Calculated properties

BiTi3N (Cmcm, No. 63); r²SCAN; average Bader volume of Ti 12.0 Å³; average Bader volume of Bi 31.7 Å³; average Bader volume of N 12.3 Å³
CoV5P6O24 (P1, No. 1); r2SCAN+U; Co 3d orbital occupancy per atom 7.1; occupied Co 3d band center relative to the valence band maximum -2.82 eV; V 3d orbital occupancy per atom 3.0; occupied V 3d band center relative to the valence band maximum -3.03 eV; P 3p orbital occupancy per atom 1.0; occupied P 3p band center relative to the valence band maximum -6.98 eV
Gd2BaSi2S8 (Cc, No. 9); r²SCAN; S 3p orbital occupancy per atom 4.8; occupied S 3p band center relative to the valence band maximum -2.05 eV
La5Fe2Cu (I4/mcm); r²SCAN; resistivity × MFP, worst axis 31.7 ×10⁻¹⁶ Ω m²
Al3Hf5C (P6_3/mcm, No. 193); r²SCAN; bare Drude plasma energy 3.22 eV; smallest eigenvalue of the unscreened plasma frequency tensor 2.27 eV; lowest-energy plasmon 16.33 eV; localised surface plasmon Q factor (−ε_1/ε_2) for 633 nm light 0.11; solar absorptance α_s (opaque) 45 %; light transmittance τ_v of a 10 nm layer 26 %
Co8Mg (I4/mmm, No. 139); r²SCAN (remark: metallic, and in good metals electrons carry most of the heat); bulk modulus divided by modulus of rigidity 2.14; longitudinal acoustic velocity 5.94 km s⁻¹; shear sound velocity 3.18 km s⁻¹; average acoustic velocity 3.56 km s⁻¹; T_D 470 K; theoretical minimum κ_L 1.4 W/m·K
AgPt4Fe3 (P4/mmm, No. 123); r²SCAN; real part of the dielectric function at 633 nm -1.3; imaginary part of the dielectric function at 633 nm 26
Sn3GaPt2Sr2 (Cm, No. 8); r²SCAN; ε_2^inter(3 eV) 13; ε_2^inter(5 eV) 5.9